At the DFT-r2SCAN level, ErSi on Si(110) shows a specific interfacial energy of 0.963 J/m^2.